Simulation summary

gas-phase reaction GaCl2(NHEt) → GaCl2(NH2) + C2H4 by ωB97M(2)//PBE0-D3(BJ) (remark: not checked against measurements) → ΔH_rxn at 298 K 70.0 kJ mol⁻¹
gas-phase reaction GeH3(OSiMe3) → GeH2 + SiMe3(OH) by ωB97M(2)//PBE0-D3(BJ) (remark: not checked against measurements) → ΔH_rxn at 298 K 187.5 kJ mol⁻¹
gas-phase reaction RhO2 → RhO + O by RPBE//PBE0-D3(BJ) (remark: not checked against measurements) → ΔrH(298 K) 460.3 kJ mol⁻¹
ligand redistribution BCl₃(g) + SiH(CH₃)₃(g) → BHCl₂(g) + SiCl(CH₃)₃(g) by r2SCAN-D4//ωB97X-D3(BJ) (remark: not checked against measurements) → ΔrH(298 K) -39.0 kJ mol⁻¹
gas-phase reaction MoOF3 → MoOF2 + F by CCSD(T)//PBE0-D3(BJ) → ΔrH(298 K) 440.4 kJ mol⁻¹
ligand redistribution TiCl₄(g) + Al(CH₃)₃(g) → Ti(CH₃)Cl₃(g) + Al(CH₃)₂Cl(g) by r2SCAN-D4//ωB97X-D3(BJ) (remark: not checked against measurements) → ΔrH(298 K) -10.9 kJ mol⁻¹
silylation channel of the gas-phase SiCl₄ + SiH₂Cl₂ reaction leading to SiHCl₂SiCl₃ + HCl by PBE0-D3(BJ)//ωB97X-D3(BJ) (remark: not checked against measurements) → ΔrH(298 K) 80.2 kJ mol⁻¹
Ta((CH₃)₃CN)(N(CH₃)₂)3 + NH₃ → Ta((CH₃)₃CNH)(N(CH₃)₂)3(NH₂) (addition, gas phase) by PW6B95-D3(BJ)//ωB97X-D3(BJ) (remark: not checked against measurements) → ΔrH(298 K) -38.1 kJ mol⁻¹